* 4H-SiC, Mg-C pair (Mg<sub>Si</sub>–C<sub>i</sub>), at the k site of the Si sublattice, magnetization 1 μB (charge state +1) and 0 μB (charge state 0), metastable geometry in charge state 0: r²SCAN (remark: it has rearranged away from the named sites) configuration-coordinate difference ΔQ between the q = +1 and q = 0 equilibrium geometries 1.57 amu^½ Å, maximum ionic displacement between the +1 and 0 charge states 0.22 Å